HSE gives V2CdO6 (space group Amm2) a theoretical VBM–CBM gap of 3.4 eV.
GGA-PBEsol predicts that the (100) surface of Pd4Ge (space group Cmmm) (8.0 Å film) has a theoretical VBM–CBM gap of 0.0 eV.
DFT-LDA predicts that Rh2Ta (space group I4_1/amd) has a theoretical VBM–CBM gap of 0.0 eV.
r²SCAN gives a (10-11)-oriented surface of Cr6Ta7 (space group R-3m) (4.2 Å slab) a theoretical VBM–CBM gap of 0.0 eV.
HSE gives the (311) surface of Sr2Rh (space group Fm-3m) (10.9 Å film) a theoretical VBM–CBM gap of 0.0 eV.
r2SCAN+rVV10 gives Al2Tl4MgCa2 (space group C2/m) a theoretical VBM–CBM gap of 0.0 eV.
r2SCAN+rVV10 gives NbW3Co3NiGe4 (space group Pm) a theoretical VBM–CBM gap of 0.0 eV.
GGA-PBEsol gives La3Au3AlGa5 (space group Cm) a theoretical VBM–CBM gap of 0.0 eV.
r2SCAN0 gives Mg2Ge2PAs3 (space group C2) a theoretical VBM–CBM gap of 2.7 eV.
HSE predicts that a (010)-oriented surface of AgCoLa2 (space group P2_1/m) (6.7 Å slab) has a theoretical VBM–CBM gap of 0.0 eV.
vdW-DF-cx gives a (100)-oriented surface of NaBGeO4 (space group I-4) (4.8 Å slab) a theoretical VBM–CBM gap of 3.9 eV.
GGA-PBEsol gives Al2NiNb (space group P4/mmm) a theoretical VBM–CBM gap of 0.0 eV.
GAM gives the (11-20) surface of Ge3Si2C (space group P3m1) (7.3 Å film) a theoretical VBM–CBM gap of 0.0 eV.
DFT-LDA predicts that InTi3 (space group I4/mmm) has a theoretical VBM–CBM gap of 0.0 eV.
HSEsol predicts that a (100)-oriented surface of ordered InP0.5As0.5 (space group Pca2_1) (7.3 Å slab) has a theoretical VBM–CBM gap of 1.9 eV.
HSE gives a (010)-oriented surface of ordered CdS0.75Se0.25 (space group C2/m) (3.9 Å slab) a theoretical VBM–CBM gap of 1.9 eV.
HSE predicts that GaRu4Ta3 (space group C2/m) has a theoretical VBM–CBM gap of 0.0 eV.
rev-vdW-DF2 predicts that V2SeS3H2 (space group Pm) has a theoretical VBM–CBM gap of 0.8 eV.
HSE predicts that Ni4Pd3Cu3La2 (space group Cmmm) has a theoretical VBM–CBM gap of 0.0 eV.
GGA-PBEsol gives a (110)-oriented slab of ZnNiY2 (thickness ~10 Å, Cu replacing the outermost Y atoms) a theoretical VBM–CBM gap of 0.0 eV.
HSE gives AgRh2Y3 (space group P4/mmm) a theoretical VBM–CBM gap of 0.0 eV.
r²SCAN gives a (001)-oriented surface of HgKSe (space group C2/m) (7.2 Å slab) a theoretical VBM–CBM gap of 1.2 eV.
HSE gives CrNaCs2F6 (space group Fm-3m) a theoretical VBM–CBM gap of 5.7 eV.
HISS predicts that a sheet of Bi5SbS2Te7 (space group Cm) (2 layers) has a theoretical VBM–CBM gap of 1.2 eV.